Calculated properties

Crystal, Symmetry, Method, Volume per atom [Å³/atom]
VWS2Se2, P3m1, PBE+D3(BJ), 18